gas-phase dissociation HfCl3(hmds)⁻ → HfCl3 + hmds⁻, hmds: bis(trimethylsilyl)amido | ωB97M-V//ωB97X-D3(BJ) (remark: not checked against measurements) | dissociation energy at 0 K: 3.37 eV
the gas-phase dissociation Hf(OMe)4(py)⁻ → Hf(OMe)4⁻ + pyridine, py: pyridine | ωB97M-V//ωB97X-D3(BJ) (remark: not checked against measurements) | dissociation energy at 0 K: 1.94 eV
gas-phase dissociation VH(NHMe)3⁻ → VH(NHMe)2 + NHMe⁻ | ωB97M-V//ωB97X-D3(BJ) (remark: not checked against measurements; unsure, as CCSD(T) disagrees) | dissociation energy at 0 K: 3.63 eV
gas-phase dissociation ScCl3(PH3)⁻ → ScCl2(PH3)⁻ (as loosely held pieces) + Cl | ωB97M-V//ωB97X-D3(BJ) (remark: not checked against measurements) | dissociation energy at 0 K: 5.51 eV
gas-phase dissociation Ti(NH2)(NMe2)2⁺ → Ti(NH2)(NMe2) + NMe2⁺ (rearranged) | ωB97M-V//ωB97X-D3(BJ) (remark: not checked against measurements; a structure keeps a stray imaginary mode) | dissociation energy at 0 K: 3.35 eV
the gas-phase dissociation Zr(OMe)4(NCMe)⁺ → Zr(OMe)4 + MeCN⁺, NCMe: acetonitrile | ωB97M-V//ωB97X-D3(BJ) (remark: not checked against measurements) | dissociation energy at 0 K: 4.30 eV
gas-phase dissociation Y(NHMe)3⁺ → Y(NHMe)2⁺ + NHMe | ωB97M-V//ωB97X-D3(BJ) (remark: not checked against measurements) | dissociation energy at 0 K: 1.74 eV
gas-phase dissociation CrO2(OEt)2⁻ → CrO2(OEt) + OEt⁻ | ωB97M-V//ωB97X-D3(BJ) (remark: not checked against measurements; the double hybrid and the other functionals disagree) | dissociation energy at 0 K: 4.04 eV